Computed values

Task: estimate the r2SCAN+rVV10 result for Te incorporated on the Se sublattice (Te_Se) in ordered PbS0.75Se0.25 in Pmmm (on 1 of 4 sublattice sites).
Answer: computed widest gap near the Fermi level 0.611 eV and computed gap between filled and empty levels 0.611 eV

Q: What does WC give for YScAlInN4 in P2/m?
A: The hole mass (harmonic mean over directions) is 0.866 m_e and the energy of mixing from YSc2InN4 and YAl2InN4 in the P2/m structure is 8.457 meV/atom.

Task: estimate the DFT-LDA result for a (0 0 1)-oriented Ta10W surface in C2/m (6.2 Å thick layer).
Answer: computed band gap 0.00 eV

Task: estimate the rMS-RPBEl result for La2Cr2CSi2 in I4/mmm.
Answer: density of states within about 0.4 eV of the Fermi level 0.708 states/eV per atom

Q: What does r2SCAN meta-GGA give for Pb incorporated on the Si sublattice (Pb_Si) in wadsleyite (dimagnesium silicate) (on 1 of 8 sublattice sites) (remark: doubtful: the cell isn't fully relaxed)?
A: The substitution energy is 7.19 eV.

Q: What does r2SCAN meta-GGA give for Ga incorporated on the Si sublattice (Ga_Si) (9-fold site) in PdNi2Si4 in R-3m (on 1 of 16 sublattice sites)?
A: The substitution energy is -0.08 eV.

Task: estimate the HSE06 hybrid DFT result for a neutral native Ti interstitial (Ti_i) in ZrTi2VS8 in P-1 (calculated in a cell of 36 atoms).
Answer: density of states within about 0.4 eV of the Fermi level 0.080 states/eV per atom, spin polarisation near the Fermi level 55.77 %, net spin moment of the cell 7 μB and largest spin moment on one atom 2.021 μB

Q: What does optB88-vdW give for RbInP in C2/m?
A: The hole mass (harmonic mean over directions) is 0.501 m_e.

Q: What does DFT (PBEsol) give for Ga incorporated on the Si sublattice (Ga_Si) in GeSiC in I-4m2 (on 1 of 10 sublattice sites)?
A: The density of states within about 0.4 eV of the Fermi level is 0.123 states/eV per atom.

Task: estimate the r2SCAN meta-GGA result for neutral Mo on the W site (Mo_W) in NbWMo2 in Fm-3m (calculated in a cell of 32 atoms).
Answer: density of states within about 0.4 eV of the Fermi level 0.468 states/eV per atom

Task: estimate the r2SCAN+SOC result for a neutral Zr vacancy (3-fold site) in Zr3C2Sn in P63/mmc (36-atom cell, from the pure elements) (remark: doubtful: it includes the strain energy of another functional's geometry).
Answer: formation energy 4.95 eV

Task: estimate the HSE06 hybrid DFT result for Li incorporated on the Ni sublattice (Li_Ni) in B20 nickel monosilicide (on 1 of 16 sublattice sites).
Answer: substitution energy 1.27 eV

Q: What does DFT (PBEsol) give for ordered Cd0.125Hg0.875Te in Cm?
A: The computed gap between filled and empty levels is 0.000 eV.

Task: estimate the HSE06 hybrid DFT result for Ga2Se5 in I4/m.
Answer: lattice constant a 7.438 Å, lattice constant c 6.460 Å, density 4.964 g/cm³, mean distance to the nearest neighbour 2.463 Å and mean distance from Se to its 3 nearest neighbours 2.532 Å

Task: estimate the TM result for Cl incorporated on the Br sublattice (Cl_Br) in RbMgSbBr6 in P312 (Cl doping level: 5.56%).
Answer: computed widest gap near the Fermi level 3.137 eV and computed gap between filled and empty levels 3.137 eV

Task: estimate the DFT (PBEsol) result for Cu7Au in P-6m2.
Answer: density of states within about 0.4 eV of the Fermi level 0.320 states/eV per atom and energy of mixing from Cu and Au in the P63/mmc structure -6.711 meV/atom